First-principles data

[r²SCAN on r²SCAN+rVV10 geometries] clean (0001) surface of cobalt, O atom (bonded to C, and to Co of the surface; one of 3 alike) of intact adsorbed W(CO)6, θ = 1.19 nm⁻² (remark: at best metastable, as a reacted form is lower): Bader charge of O (ground state) = -1.16 e, Bader charge of O (with the core hole, counting its charge) = -0.77 e, adsorbate's gain of Bader electrons with the core hole (which overstates the charge transfer) = 0.90
[HSE06] 4H-decorated Si vacancy near the HfO2/Si(001) interface, d = 3.1 Å into Si, interface 1: upper Si(001)/HfO2 (remark: one site in one model; includes a wider rearrangement of the stack; its rebonding leaves an atom further out short of a bond; its depth differs with its charge; not checked against measurements): binding energy (positive if bound) relative to 4 separate atoms of interstitial H 7.9 Å into the Si (Fermi level at the VBM of Si) = 5.05 eV
[HSE06] α-GeSe in #62, bismuth-for-selenium substitution (remark: this charge state isn't settled): distance from the Bi atom to its nearest neighbour, Ge (charge +2) = 2.77 Å, displacement of the Bi atom from the lattice site (charge +2) = 0.66 Å
[r2SCAN] amorphous phase of In-Ga-Zn-O with 10:1:1 cation stoichiometry, In atom (bonded to 6 O; 3.72 Å from the defect) at an O vacancy with one H 3.3 Å away (charge -1; as H on metal; the missing O was bonded to 2 Ga and 1 Zn; the metals nearest to the vacant site are Ga at 1.6 Å, In at 2.0 Å, Ga at 2.2 Å, Zn at 3.3 Å and In at 3.7 Å) (remark: such values missed their lab check, which had only other elements; a learned potential made the glass; it may ionize in a larger cell; metals trap two of the electrons, and in HSE06 such forms are almost never as stable as charge +1; includes a lasting rearrangement of the glass): quadrupole coupling C_Q of ¹¹⁵In = -206 MHz, field-gradient asymmetry η = 0.44
[r2SCAN] amorphous InGaZnO4 of low density (4.75 g/cm³), In atom (bonded to 5 O and 1 H; to 6 O without the defect; 2.07 Å from the defect) at an O vacancy holding two H (charge 0; as two H on metals; the missing O was bonded to 2 In, 1 Ga and 1 Zn; nearest metals In at 2.0 Å, Ga at 2.3 Å, Zn at 2.6 Å, In at 2.6 Å and Zn at 3.5 Å) (remark: not checked against measurements; a learned potential made the glass; includes a lasting rearrangement of the glass; with the core hole its sign may differ): initial-state In 1s binding-energy shift (relative to its element's mean in the defect-free film) = -0.02 eV, initial-state In 1s binding-energy shift (relative to the same atom without the defect) = 0.16 eV
[HISS] HfZrO4 in Pc, F on O's site next to interstitial H, on the O site with 1 Hf + 2 Zr neighbours at a mean 2.11 Å, net spin 1 μB at charge +1 and 0 μB at charge 0, in a metastable form at charge 0 (remark: one charge is never the lowest (negative U); from an extrapolated curve; such barriers missed their lab check, and real ones can be far lower): classical capture barrier from the configuration-coordinate curves (electron capture at charge +1) = 0.19 eV, Marcus capture barrier (electron capture at charge +1) = 0.14 eV
[HSE06 on r²SCAN geometries] amorphous phase of In-Ga-Zn-O with 5:1:6 cation stoichiometry, O atom (bonded to 2 In and 1 Zn; to 3 In and 1 Zn without the defect; 2.69 Å from the defect) at an O vacancy holding one H (charge +1; as H on metal; the missing O was bonded to 2 In and 1 Ga; nearest metals Ga at 1.8 Å, In at 2.5 Å, In at 2.5 Å, Zn at 3.2 Å and In at 3.6 Å) (remark: such values missed their lab check; a learned potential made the glass): quadrupole coupling C_Q of ¹⁷O = 5.23 MHz
[r²SCAN+rVV10] Pca2₁ HfO2 with Al on 12.5% and Mo on 6.25% of the cation sites, stress-free, Hf26Al4Mo2O64 SQS supercell, one configuration: volume per cation site = 32.74 Å³, mean polar displacement of the anions from their fluorite sites = 0.193 Å
[DD-r²SCAN] HfSiO4 in #141, lanthanum-for-hafnium substitution complexed with a titanium-for-hafnium substitution, most stable geometry for each charge state (remark: the supercell may bias an open shell's anisotropy; not checked against measurements): slope of the formation energy with tensile biaxial strain in the (001) plane (charge +1, Fermi level at the valence band top) = -162 meV/%, slope of the formation energy with tensile strain under uniaxial stress along [100] (charge +1, Fermi level at the valence band top, minimum over orientations) = -82 meV/%, slope of the formation energy with tensile strain under uniaxial stress along [100] (charge +1, Fermi level at the valence band top, maximum over orientations) = -71 meV/%
[rev-vdW-DF2//r²SCAN+rVV10] Ge(111) with a monolayer of H (one on each outermost Ge atom), etch step (*Ge)GeF3 + HF(g) + H2O(g) → *GeH + GeF4(g) + H2O(g) (HF breaking the last Ge-Ge back bond, with H2O as the proton's relay; once the site has reacted with 2 HF), in-plane cell area of 1.25 nm² (remark: r2SCAN+rVV10 missed its lab check on barriers; a barrierless path may exist; a lower path may exist; other bonds change too): activation barrier (from the adsorbed state) = 1.95 eV, transition-state energy (relative to the separated reactants) = 1.00 eV
[r²SCAN on HSE06 geometries] monoclinic HfO2 in P21/c, N on O's site next to Zr on Hf's site, charge 0, spin 1/2, on the O site with 3 Hf at a mean 2.08 Å, about C1 symmetry, nucleus: N with 2 Hf at 2.10 to 2.11 Å and 1 Zr at 2.19 Å, part of the defect and with the most spin (remark: this charge is never the stable one): quadrupole coupling eQVzz/h of ¹⁴N = 6.50 MHz, net spin on the atom (in its Voronoi cell) = 0.825 electrons
[RPBE//r²SCAN+rVV10] fluorinated anatase TiO2 (101) slab with 10.3 F atoms per square nanometre, reaction Ti* + 4 F* + 3 H(Me2amd)(g) → Ti vacancy + TiF(Me2amd)3(g) + 3 HF(g) (Me2amd = N,N'-dimethylacetamidinate) at a top Ti atom (originally bonded to 4 O and 2 F), cell area 1.16 nm² (remark: r2SCAN+rVV10 missed its lab check on which materials etch): overall reaction energy per atom removed = 4.29 eV